| Formula | Space group | System | Theory | Remark | Lowest optical phonon frequency at Γ (imaginary shown as negative) [cm-1] |
|---|---|---|---|---|---|
| IrRu4Ag | P3m1, #156 | - | MACE-MPA-0 (machine-learned potential) | - | 53.31 |
| TaVCo2 | P2_1/m, #11 | - | MACE-MPA-0 (machine-learned potential) | - | 96.16 |
| C3H5As3O8 | Cmc21 | - | SevenNet-l3i5+D3(BJ) (machine-learned potential) | - | 46.07 |
| HfFe6Ir | P4/mmm, #123 | - | SevenNet-0 (machine-learned potential) | doubtful: it relaxed to a cell whose proportions differ from the given one's by over 8% | 20.20 |
| FeCo5Pd | R3m, #160 | - | PET-OMat-S (machine-learned potential) | - | 47.21 |
| Sc4ZrZn5 | P4/mmm, #123 | - | HSE06 hybrid DFT | - | 71.68 |
| titanium monosilicide | Cmmm, #65 | +1.5% uniaxial strain along [001], other dimensions held | SG4 | - | 146.9 |
| V3Cr3Ge2 | Pmm2, #25 | - | PET-OMat-S (machine-learned potential) | - | 141.5 |
| half-Heusler YNiBi | - | -2% biaxial strain in the (001) plane | DFT (PBEsol) | - | 150.2 |
| SrMg2NiF8 | P2/m, #10 | - | MACE-MPA-0 (machine-learned potential) | - | 66.81 |
| Ba2Pd4AuSb3 | P-4m2 | - | DFT (PBEsol) | - | -26.32 |
| Ru3Ge | P63/mmc | - | PET-OMat-S (machine-learned potential) | - | -53.31 |
| SrCuF4 | Cmcm | - | PET-OMat-S (machine-learned potential) | - | -107.0 |
| Ba3ZnP2O | P4/mmm | - | DFT (PBEsol) | - | -126.0 |
| BaSrPb | P4/nmm, #129 | - | N12 | - | 40.23 |
| Y2ZnSnN4 | Pm, #6 | - | PET-OMAD-S (machine-learned potential) | - | 58.93 |